First-principles data

LAK on r2SCAN geometries run on amorphous InGaZnO4 (a-InGaZnO4), In atom (bonded to 6 O; 3.02 Å from the defect) at interstitial H (charge -1; as a hydroxyl; nearest metals Zn at 2.4 Å, Zn at 2.5 Å, Zn at 2.6 Å, In at 2.6 Å and Ga at 2.8 Å) (remark: such values missed their lab check, which had only other elements; a learned potential made the glass; it may ionize in a larger cell; metals trap two of the electrons, and in HSE06 such forms are almost never as stable as charge +1) finished: ¹¹⁵In nuclear quadrupole coupling constant (C_Q) = -203 MHz